Simulation summary

Mn4Nb2O9 in Cc was studied in r2SCAN+U, where its conduction-band effective mass equals 9.20 m₀.
Mg<sub>2</sub>FeNb<sub>2</sub>O<sub>8</sub> in C2/c was studied in r2SCAN+U, where its calculated band-gap energy equals 2.1 eV.
Y6Mg23Co in Fm-3m was studied in r²SCAN, where its magnetic moment at the Y site equals 0.11 μB and its magnetic moment at the Co site equals -1.01 μB.
Within r2SCAN+rVV10, C<sub>11</sub>H<sub>12</sub>Cl<sub>2</sub>N<sub>6</sub>O in P-1 is found to have an energy above the convex hull of 250 meV atom⁻¹, a cohesive energy of 4.76 eV atom⁻¹ and a ρ of 1.65 g/cm3.
Li<sub>4</sub>ErTm<sub>3</sub>Te<sub>8</sub> in R-3m was studied in r2SCAN+rVV10, where its electron effective mass in the ab plane equals 0.36 m₀ and its effective mass of electrons along the crystallographic c axis equals 0.52 m₀.
trigonal Cs3PuNb2O8 in P-3m1 was studied in r²SCAN, where its electron effective mass in the ab plane equals 6.6 m₀.
Within r²SCAN, YBi<sub>12</sub>O<sub>20</sub> in I23 is found to have a zz component of the Y electric-field-gradient tensor in its principal axis system of 0.00 ×10²¹ V/m², a zz component of the Bi electric-field-gradient tensor in its principal axis system of -66.3 ×10²¹ V/m², a η of the EFG at Bi of 0.21, a magnitude of e²qQ/h at the Bi site of 676 MHz and a position of the highest-frequency peak in the bismuth NQR spectrum of 112 MHz.
Within r²SCAN, Sc5Co4Ir in P4/mmm is found to have a maximum spin moment within an atomic sphere of 1.22 μB.